First-principles data

H-covered Ru(0001) (θ = 1 ML, fcc sites), surface Ru atom (bonded to 3 H and 9 Ru, and to I of the adsorbate; 0.1 Å above the adsorbate-free surface's top heavy atom; one of 3 alike) beside reacted SiI4 (split into I3Si (on Ru) and I (on Ru)), adsorbate coverage of 0.99 per nm² by r²SCAN+rVV10 (remark: other products may be lower) → shortest Ru–H bond 1.86 Å, distance from Ru to its farthest bonded H neighbor 1.87 Å, smallest bond length d(Ru–Ru) 2.65 Å, Ru-Ru bond length (max) 2.75 Å, bond length between surface Ru and adsorbate I 2.76 Å